| formula | space group | system | functional | remark | result |
|---|---|---|---|---|---|
| HfNb2Mo8(001) surface | C2/m, monoclinic | 20.6 Å thick film | hybrid DFT (HSE06) | - | DOS within ~0.2 eV of EF 0.534 states/eV per atom |
| Co2Sb3(10-11) surface | R-3c, rhombohedral | 7.9 Å thick film | DFT (r2SCAN) | - | DOS within ~0.2 eV of EF 0.863 states/eV per atom |
| ScPd2Pb(110) surface | Fm-3m, cubic | 7.0 Å thick film | r2SCAN+rVV10 | - | DOS within ~0.2 eV of EF 0.486 states/eV per atom |
| TiNiSb(110) surface | F-43m, cubic | 10.4 Å thick film | v2-sregTM | - | DOS within ~0.2 eV of EF 0.624 states/eV per atom |
| Nb2MoGa2 | P4/mbm, tetragonal | - | MVS | - | DOS within ~0.2 eV of EF 0.335 states/eV per atom |
| CaRuNiGa2 | I-4m2 | - | vdW-DF3-opt1 | - | DOS within ~0.2 eV of EF 0.334 states/eV per atom |
| SrPd2In(10-10) surface | P63/mmc, hexagonal | 7.9 Å thick film | DFT (r2SCAN) | doubtful | DOS within ~0.2 eV of EF 0.507 states/eV per atom |
| Co4AgAl5 | P4/mmm | (110) surface, 6.0 Å film | DFT (r2SCAN) | - | DOS within ~0.2 eV of EF 0.709 states/eV per atom |
| L12 Mn3Sb | - | - | LDA+SOC | - | DOS within ~0.2 eV of EF 1.482 states/eV per atom; highest spin moment of any atom 2.720 μ_B; max. abs. orbital moment on a single atom 0.020 μ_B |
| Ti4NbGa3(100) surface | I4/mmm, tetragonal | 4.4 Å thick film | DFT (r2SCAN) | - | DOS within ~0.2 eV of EF 1.039 states/eV per atom |
| WRh2Co | - | slab cut parallel to the (100) plane, ~8 Å slab cut parallel to {0001} of the hexagonal parent structure, with Mo occupying the outermost Co sites | GAM | - | DOS within ~0.2 eV of EF 0.974 states/eV per atom; near-EF spin polarization -7.00 %; highest spin moment of any atom 1.308 μ_B |
| TiRu3Al2 | Cmmm | - | DFT (PBEsol) | - | DOS within ~0.2 eV of EF 0.690 states/eV per atom; Voigt–Reuss–Hill shear modulus 106.2 GPa; modulus of elasticity (Hill average) 275.3 GPa; Poisson's ratio (Hill) 0.296; isotropic aggregate VP 6.641 km/s; shear sound speed (polycrystalline) 3.576 km/s |
| CaYPt2(110) surface | Fm-3m, cubic | 7.3 Å thick film | HSEsol | - | DOS within ~0.2 eV of EF 0.403 states/eV per atom |
| Ti2MoAu | P4/mmm, tetragonal | - | DFT (PBEsol) | - | DOS within ~0.2 eV of EF 0.810 states/eV per atom; mean carrier speed at the Fermi energy 3.524 10⁵ m/s; Voigt–Reuss–Hill shear modulus 48.01 GPa; modulus of elasticity (Hill average) 131.9 GPa; stiffness matrix element C11 266.7 GPa; stiffness matrix element C12 140.4 GPa |
| YCoRuGe2(100) surface | I-4m2, tetragonal | 6.1 Å thick film | hybrid DFT (HSE06) | - | DOS within ~0.2 eV of EF 0.432 states/eV per atom |
| RhNbSe2Te2 | Pm, monoclinic | - | HSE06+D3(BJ) | - | DOS within ~0.2 eV of EF 0.078 states/eV per atom |
| Sc8Hf2Zr(110) surface | P-1, triclinic | 8.6 Å thick film | DFT (PBEsol) | - | DOS within ~0.2 eV of EF 1.658 states/eV per atom |
| Nb5S2 | I4/mmm, tetragonal | - | r2SCAN+rVV10 | - | DOS within ~0.2 eV of EF 0.630 states/eV per atom |
| Mg5Rh6Bi | Cmmm | (010) surface, 6.6 Å film | N12 | - | DOS within ~0.2 eV of EF 0.666 states/eV per atom |
| Y3PTe2(10-10) surface | P-3m1, trigonal | 3.6 Å thick film | DFT (PBEsol) | doubtful | DOS within ~0.2 eV of EF 0.773 states/eV per atom |
| Mg2PtAl(11-20) surface | P63/mmc, hexagonal | 10.9 Å thick film | hybrid DFT (HSE06) | - | DOS within ~0.2 eV of EF 0.345 states/eV per atom |
| IrB3(11-20) surface | P-6m2, hexagonal | 7.3 Å thick film | DFT (PBEsol) | - | DOS within ~0.2 eV of EF 0.427 states/eV per atom |
| TiMnRuSn | F-43m, cubic | - | DFT (r2SCAN) | doubtful | DOS within ~0.2 eV of EF 1.052 states/eV per atom; mean carrier speed at the Fermi energy 2.494 10⁵ m/s; near-EF spin polarization -25.90 %; highest spin moment of any atom 2.719 μ_B |
| Ti3Al(100) surface | Pmmn, orthorhombic | 9.2 Å thick film | BLYP | - | DOS within ~0.2 eV of EF 1.315 states/eV per atom |
| Mg5Zn(11-20) surface | P-6m2, hexagonal | 9.4 Å thick film | DFT (PBEsol) | doubtful | DOS within ~0.2 eV of EF 0.457 states/eV per atom |
| YNbSi | P4/nmm | (100) surface, 13.9 Å film | hybrid DFT (HSE06) | - | DOS within ~0.2 eV of EF 0.751 states/eV per atom |
| HfTi2MoN4 | P-3m1 | (11-20) surface, 7.3 Å film | hybrid DFT (HSE06) | - | DOS within ~0.2 eV of EF 0.346 states/eV per atom |
| HfZrSn(001) surface | P4/nmm, tetragonal | 7.9 Å thick film | hybrid DFT (HSE06) | - | DOS within ~0.2 eV of EF 0.394 states/eV per atom |
| Mg2Pd2Ga3 | - | (001) film, about 12 Å thick (on the ordered crystal's own axes), with Zn for the outermost Ga | DFT (LDA) | doubtful | DOS within ~0.2 eV of EF 0.338 states/eV per atom |
| Ti3AgTe6 | R-3 | (11-20) surface, 13.1 Å film | DFT (r2SCAN) | - | DOS within ~0.2 eV of EF 0.480 states/eV per atom |
| Mn4GaAl(100) surface | Cmmm, orthorhombic | 3.9 Å thick film | HISS | - | DOS within ~0.2 eV of EF 0.479 states/eV per atom; near-EF spin polarization -8.06 %; highest spin moment of any atom 4.014 μ_B |
| orthorhombic RuB2(100) surface | - | 7.1 Å thick film | WC | - | DOS within ~0.2 eV of EF 0.320 states/eV per atom |